DFT results

Compound  Symmetry  Case  Method  Remark  Result
MoRh2Zn(110) slab  P4/mmm  7.9 Å slab  r2SCAN  -  density of states within about 0.2 eV of the Fermi energy 0.719 states/eV per atom
Au4Ag7Sb(100) slab  C2/m  13.0 Å slab  HSE06  -  density of states within about 0.2 eV of the Fermi energy 0.223 states/eV per atom
Ni2CuAl  Pmmm  (110) surface, 4.1 Å film  HSE12s  -  density of states within about 0.2 eV of the Fermi energy 0.325 states/eV per atom
La3Rh2AgIn3  P-62m  -  PBEsol  -  density of states within about 0.2 eV of the Fermi energy 0.721 states/eV per atom
HfAgCuIn(110) slab  F-43m  11.5 Å slab  optB88-vdW  doubtful  density of states within about 0.2 eV of the Fermi energy 0.514 states/eV per atom
Sc5Cu4Al  P4/mmm  (110) surface, 9.1 Å film  BEEF-vdW  -  density of states within about 0.2 eV of the Fermi energy 0.966 states/eV per atom
Zr2Nb2C3  R-3m  -  OFR2  -  density of states within about 0.2 eV of the Fermi energy 0.549 states/eV per atom
SrAg2GaSi  -  (100) thin film, ~9 Å thick, indexed on the ordered crystal's axes, outermost Ag replaced by Zn  r2SCAN  -  density of states within about 0.2 eV of the Fermi energy 0.407 states/eV per atom
CaAuZn2  -  (010) thin film, ~10 Å thick, indexed on the ordered crystal's axes, outermost Ca replaced by Li  BEEF-vdW  doubtful  density of states within about 0.2 eV of the Fermi energy 0.389 states/eV per atom
NbW3Mo2  Imma  (110) surface, 4.0 Å film  PBEsol  -  density of states within about 0.2 eV of the Fermi energy 0.950 states/eV per atom
Sr2PdCuAs4(110) slab  Amm2  7.9 Å slab  vdW-DF-cx  -  density of states within about 0.2 eV of the Fermi energy 0.448 states/eV per atom
MgSn2(110) slab  C2/m  12.3 Å slab  r2SCAN  -  density of states within about 0.2 eV of the Fermi energy 0.413 states/eV per atom
BaNi3  R-3m  -  r2SCAN  -  density of states within about 0.2 eV of the Fermi energy 0.867 states/eV per atom; average v_F 3.000 10⁵ m/s
NbNi2(001) slab  I4/mmm  3.9 Å slab  r2SCAN+rVV10  -  density of states within about 0.2 eV of the Fermi energy 1.353 states/eV per atom
Ca2BiS(11-20) slab  R-3m  8.0 Å slab  PBEsol  doubtful  density of states within about 0.2 eV of the Fermi energy 0.318 states/eV per atom
Ga2Sn2Bi(101) slab  I4/mmm  7.5 Å slab  LDA  doubtful  density of states within about 0.2 eV of the Fermi energy 0.445 states/eV per atom